DFT results

Calculations on MgLa6Al (P4/mmm, #123) ([001] axis strained uniaxially by +1%) with DFT-PBEsol yield a DOS within ~0.2 eV of EF of 1.295 states/eV per atom, a strain energy of 0.440 meV atom⁻¹ and a uniaxial stress σ (positive in tension) of 0.426 GPa.

Calculations on WNb3 (P2/m, #10) with DFT-PBE yield a DOS within ~0.2 eV of EF of 1.049 states/eV per atom and a Fermi-surface average of vF of 4.840 10⁵ m/s.